Computed values

When CsCu<sub>2</sub>ScBr<sub>6</sub> in P-1 is calculated with r²SCAN+rVV10, the net magnetic moment μ is 0.00 μB per atom.

When Y<sub>3</sub>MgNi<sub>2</sub>Ag in Pmmn is calculated with DFT-r2SCAN, the E<sub>f</sub> is -0.29 eV/atom.